At the HSE06 level, ZrP2Se6 in No. 146 shows a calculated electronic band gap of a single layer of 2.53 eV. At the HSE06 level, Ag6Te2Se in No. 15 shows a calculated electronic band gap of a single layer of 0.49 eV. According to HSE06, ZrGeTeSe3 in No. 36 has a calculated electronic band gap of a single layer of 1.78 eV. At the r2SCAN+rVV10 level, YCmCl6 in C2 shows a calculated electronic band gap of a single layer of 4.14 eV, a calculated minimum spin-conserving direct band gap of the monolayer of 4.76 eV and a calculated SOC-included band gap E_g of the monolayer of 3.60 eV. At the HSE06 level, MgPSe2S in No. 12 shows a calculated electronic band gap of a single layer of 3.27 eV. According to HSE06, GeAsP in No. 4 has a calculated electronic band gap of a single layer of 2.49 eV. At the HSE06 level, Ta2O11Se2 in No. 166 shows a calculated electronic band gap of a single layer of 4.47 eV. According to r2SCAN+rVV10, MnSe2 in No. 64 has a calculated electronic band gap of a single layer of 0.00 eV and a calculated band gap of the insulating spin channel in the monolayer of 0.52 eV. At the r2SCAN+rVV10 level, CuBi in Pmma shows a calculated electronic band gap of a single layer of 0.00 eV. At the HSE06 level, WO2F2 in No. 9 shows a calculated electronic band gap of a single layer of 3.80 eV. At the r2SCAN+rVV10 level, BaSbSe2F in No. 2 shows a calculated electronic band gap of a single layer of 1.73 eV, a calculated smallest direct gap of the isolated layer of 1.92 eV and a calculated SOC-included band gap E_g of the monolayer of 1.62 eV. According to HSE06, In2ZrF6 in C2/m has a calculated electronic band gap of a single layer of 4.50 eV.